Simulation summary

clean (110) surface of tungsten, reaction [C5H4N]* + MoF6 → F* + [C5H4N]MoF5* at a full inhibitor layer of pyridine (bound by pyridine → C5H4N* + ½ H2; 4.7 per nm²), 1.48 nm² cell, gas at 10 Pa by transition-state theory on r2SCAN+rVV10 (remark: not checked against measurements; each molecule is taken to wait as the bound ion; no saddle was found; the adsorbed precursor is ionized, so this holds only at about one per cell; the product can fall back, so it assumes a further step that takes 1 s; the products lie above the transition state; with estimated vibrations) → base-10 logarithm of the per-site net rate in s⁻¹ at 250 °C, assuming no competing reactions -9.4, base-10 logarithm of the per-site net rate in s⁻¹ at 400 °C, assuming no competing reactions -7.6, base-10 logarithm of the per-site net rate in s⁻¹ at 550 °C, assuming no competing reactions -6.5
amorphous Si3N4 with 4.3×10¹⁴ cm⁻² NH2 and 4.3×10¹⁴ cm⁻² NH, reaction N-[C3H7Cl2Si]* + Ru(EtCp)2 → N-Ru(EtCp)* + [C3H7Cl2Si]EtCp (Ru(EtCp)2 = bis(ethylcyclopentadienyl)ruthenium) at a full inhibitor layer of trichloro(propyl)silane (bound by Si(nPr)Cl3 + H* → SiC3H7Cl2* + HCl; 2.6 per nm²), 1.16 nm² cell, gas at 10 Pa by transition-state theory on HSE06-D3(BJ)//r2SCAN+rVV10 (remark: not checked against measurements; from a constrained structure, not a true saddle; its edge-sharing tetrahedra may be unusually reactive; one patch of a glass that a learned potential made; the final products' energy is unknown; the slab has a lower form; with estimated vibrations) → base-10 logarithm of the per-site net rate in s⁻¹ at 150 °C, assuming no competing reactions -67.9, base-10 logarithm of the per-site net rate in s⁻¹ at 250 °C, assuming no competing reactions -55.2, base-10 logarithm of the per-site net rate in s⁻¹ at 350 °C, assuming no competing reactions -46.6
amorphous SiO2 with 4.1 OH per nm², reaction OH* + CF3C2H4SH → C3H4F3S* + H2O, 1.45 nm² cell, gas at 10 Pa by transition-state theory on ωB97M-V//r2SCAN+rVV10 (remark: r2SCAN+rVV10 missed its lab check on sticking probabilities; an unconfirmed saddle; one patch of a glass that a learned potential made; the slab has a lower form; with estimated vibrations) → base-10 logarithm of the per-site net rate in s⁻¹ at 150 °C, assuming no competing reactions -11.2, base-10 logarithm of the per-site net rate in s⁻¹ at 250 °C, assuming no competing reactions -9.3, base-10 logarithm of the per-site net rate in s⁻¹ at 350 °C, assuming no competing reactions -8.0, base-10 logarithm of the per-site net rate in s⁻¹ at 450 °C, assuming no competing reactions -7.1
amorphous HfO2 with 6.7 OH/nm², reaction C4H7O2* + H* → C3H8 + CO2* at a full inhibitor layer of butanoic acid (bound by nPrCOOH + OH* → C4H7O2* + H2O; 5.0 per nm²), 1.19 nm² cell by transition-state theory on r2SCAN+rVV10 (remark: this method missed its lab check on layers' densities and losses; a product that is written as adsorbed lies loose; one patch of a glass that a learned potential made; other bonds change too; the loss may only thin the layer; with estimated vibrations) → base-10 logarithm of the per-site net rate in s⁻¹ at 150 °C, assuming no competing reactions -22.1, base-10 logarithm of the per-site net rate in s⁻¹ at 250 °C, assuming no competing reactions -15.3, base-10 logarithm of the per-site net rate in s⁻¹ at 350 °C, assuming no competing reactions -10.7, base-10 logarithm of the per-site net rate in s⁻¹ at 450 °C, assuming no competing reactions -7.4
amorphous Al2O3 with 7.2 OH/nm², reaction O-H* + Ru(tmm)(CO)3 → O-Ru(CO)3(tmm·H)* (Ru(tmm)(CO)3 = tricarbonyl(trimethylenemethane)ruthenium) at a full inhibitor layer of acetic acid (bound by AcOH + OH* → C2H3O2* + H2O; 5.4 per nm²), less one molecule per cell,, 1.11 nm² cell, gas at 10 Pa by transition-state theory on rev-vdW-DF2//r2SCAN+rVV10 (remark: not checked against measurements; one patch of a glass that a learned potential made; the product can fall back, so it assumes a further step that takes 1 s; the reference layer relaxed to a lower form; the slab has a lower form; with estimated vibrations) → base-10 logarithm of the per-site net rate in s⁻¹ at 150 °C, assuming no competing reactions -28.9, base-10 logarithm of the per-site net rate in s⁻¹ at 250 °C, assuming no competing reactions -26.1, base-10 logarithm of the per-site net rate in s⁻¹ at 350 °C, assuming no competing reactions -24.2
clean (0001) surface of ruthenium, reaction Ru(EtCp)2 → C14H17Ru* + H* (by C-H scission; Ru(EtCp)2 = bis(ethylcyclopentadienyl)ruthenium) at a full inhibitor layer of pyridine (bound by pyridine → pyridine*; 2.5 per nm²), 1.57 nm² cell, gas at 10 Pa by transition-state theory on rev-vdW-DF2//r2SCAN+rVV10 (remark: not checked against measurements; assumes that the H is carried off; other bonds change too; the inhibitors move aside, over an unknown barrier; with estimated vibrations) → base-10 logarithm of the per-site net rate in s⁻¹ at 150 °C, assuming no competing reactions -4.1, base-10 logarithm of the per-site net rate in s⁻¹ at 250 °C, assuming no competing reactions -3.6, base-10 logarithm of the per-site net rate in s⁻¹ at 350 °C, assuming no competing reactions -3.3